With DFT (PBEsol), we obtain for a phosphorus atom occupying a boron lattice site (P_B) in orthorhombic chromium monoboride (1 in 12) a substitution energy of 1.4 eV.
With MACE-MPA-0 (machine-learned potential), we obtain for an oxygen atom occupying a nitrogen lattice site (O_N) (site 4 of 6) in In1 N2 Sc1 in P3m1, No. 156 (1 in 18) a substitution energy of -2.8 eV.
With DFT (r2SCAN), we obtain for a zinc atom occupying a gallium lattice site (Zn_Ga) in Al3 As3 Bi1 Ga1 in R3m, No. 160 (1 in 4) a substitution energy of 0.1 eV.
With DFT (PBEsol), we obtain for As substituting for P in TaPO5 in C2/c (1 in 4) a substitution energy of 4.1 eV.
With DFT (PBEsol), we obtain for Ta substituting for V (site 2 of 2) in V3CrO8 in Cmmm (1 in 6) a substitution energy of -1.7 eV.
With DFT (LDA), we obtain for a tin atom occupying a silicon lattice site (Sn_Si) in zinc silicate-II (1 in 4) (remark: doubtful: it includes the strain energy of another functional's geometry) a substitution energy of 5.0 eV.
With PET-OMat-S (machine-learned potential), we obtain for As substituting for Ge (site 4 of 4) in GeSi2 in Cm (1 in 12) a substitution energy of 0.2 eV.
With PET-MAD-S 1.6+D3(BJ) (machine-learned potential), we obtain for an indium atom occupying a gallium lattice site (In_Ga) in Al3 As4 Ga1 in P-43m, No. 215 (1 in 4) a substitution energy of 0.2 eV.
Calculations on a zinc atom occupying a gallium lattice site (Zn_Ga) in Al2 Ga1 in P-3m1, No. 164 (1 in 9) with rev-vdW-DF2 (remark: doubtful: it includes the strain energy of another functional's geometry) yield a substitution energy of 0.1 eV.
Calculations on a lead atom occupying a gallium lattice site (Pb_Ga) (site 2 of 2) in Ga1 In1 Se2 in P3m1, No. 156 (1 in 8) with PBE+D3(BJ) yield a substitution energy of 1.3 eV.
With DFT (PBEsol), we obtain for an antimony atom occupying a selenium lattice site (Sb_Se) in Cd4 S2 Se1 Te1 in Pmm2, No. 25 (1 in 4) a substitution energy of 2.2 eV.
With TPSS, we obtain for a selenium atom occupying a sulfur lattice site (Se_S) in zirconium silicon sulfide in P4/nmm, No. 129 (1 in 8) (remark: doubtful: it includes the strain energy of another functional's geometry) a substitution energy of 0.5 eV.
With SevenNet-l3i5 (machine-learned potential), we obtain for an arsenic atom occupying a germanium lattice site (As_Ge) in MnP-type platinum monogermanide in Pnma, No. 62 (1 in 16) a substitution energy of 0.3 eV.
With DFT (PBEsol), we obtain for a magnesium atom occupying a titanium lattice site (Mg_Ti) in titanium diantimonide in I4/mcm, No. 140 (1 in 8) a substitution energy of 1.4 eV.
With PET-OMat-S (machine-learned potential), we obtain for B substituting for C in NbMoCN in P63mc (1 in 8) a substitution energy of 0.5 eV.
With PBE+D3(BJ), we obtain for a bromine atom occupying a tellurium lattice site (Br_Te) in Ga4 S2 Se1 Te1 in P3m1, No. 156 (1 in 4) a substitution energy of -0.2 eV.
Calculations on a chlorine atom occupying a sulfur lattice site (Cl_S) (next to 1 Cd and 3 Mg) in Cd1 Mg1 S2 in R3m, No. 160 (1 in 14) with SCAN (remark: doubtful: it includes the strain energy of another functional's geometry) yield a substitution energy of 1.3 eV.
With DFT (PBE), we obtain for an aluminum atom occupying a zinc lattice site (Al_Zn) (site 4 of 4) in Cd1 Mg1 O6 Zn4 in P3m1, No. 156 (1 in 12) a substitution energy of -3.1 eV.
Calculations on a silicon atom occupying a tin lattice site (Si_Sn) in ilmenite-type magnesium metastannate in R-3, No. 148 (1 in 8) with r2SCAN+rVV10 (remark: doubtful: it includes the strain energy of another functional's geometry) yield a substitution energy of -2.3 eV.
With DFT (PBEsol), we obtain for an arsenic atom occupying a tellurium lattice site (As_Te) (6-fold site) in Ge1 Se1 Sn2 Te2 in P3m1, No. 156 (1 in 8) a substitution energy of 0.5 eV.
With DFT (PBE), we obtain for a molybdenum atom occupying a zirconium lattice site (Mo_Zr) in N3 Ti2 Zr1 in C2/m, No. 12 (1 in 5) a substitution energy of 2.7 eV.
With DFT (PBE), we obtain for Ga substituting for Si (site 3 of 6) in Si6CGe5 in Cm (1 in 18) (remark: doubtful: it includes the strain energy of another functional's geometry) a substitution energy of 0.2 eV.
With DFT (PBEsol), we obtain for a zinc atom occupying an aluminum lattice site (Zn_Al) (site 1 of 3) in Al6 Nb1 W1 in Cmmm, No. 65 (1 in 24) a substitution energy of -0.2 eV.
Calculations on a germanium atom occupying an aluminum lattice site (Ge_Al) in Al1 B2 Ga1 W2 in C2, No. 5 (1 in 5) with DFT (r2SCAN) yield a substitution energy of 1.4 eV.
With DFT (r2SCAN), we obtain for germanium on a lattice site (Ge_Si) (site 2 of 2) in R8 silicon (1 in 32) a substitution energy of 0.2 eV.
Calculations on a tin atom occupying a lead lattice site (Sn_Pb) in Cs2 O3 Pb1 in Cmc21, No. 36 (1 in 6) with vdW-DF2 (remark: doubtful: it includes the strain energy of another functional's geometry) yield a substitution energy of -1.9 eV.
Calculations on a chlorine atom occupying a carbon lattice site (Cl_C) in ζ-Fe2N-type ditungsten carbide (1 in 8) with DFT (r2SCAN) (remark: doubtful: it includes the strain energy of another functional's geometry) yield a substitution energy of 5.5 eV.
With PET-OMat-S+D3(BJ) (machine-learned potential), we obtain for a bismuth atom occupying an antimony lattice site (Bi_Sb) in Ca1 Li1 Sb1 in P4/nmm, No. 129 (under +1% of biaxial strain in the (001) plane (on the ordered crystal's own axes), 1 in 8) a substitution energy of 0.4 eV.
Calculations on a germanium atom occupying a titanium lattice site (Ge_Ti) in rutile (titanium dioxide) (1 in 8) with PET-OMat-S (machine-learned potential) yield a substitution energy of 4.4 eV.
Calculations on a lanthanum atom occupying a magnesium lattice site (La_Mg) (site 1 of 2) in Mg1 O3 Zn2 in P3m1, No. 156 (1 in 6) with DFT (r2SCAN) yield a substitution energy of 0.6 eV.
Calculations on a copper atom occupying a lithium lattice site (Cu_Li) in As2 Fe2 Li1 Zn1 in P4mm, No. 99 (1 in 4) with DFT (PBE) yield a substitution energy of 1.1 eV.
Calculations on a hafnium atom occupying a zirconium lattice site (Hf_Zr) (3-fold site) in N2 W1 Zr1 in P3, No. 143 (1 in 9) with DFT (r2SCAN) (remark: doubtful: it includes the strain energy of another functional's geometry) yield a substitution energy of 0.0 eV.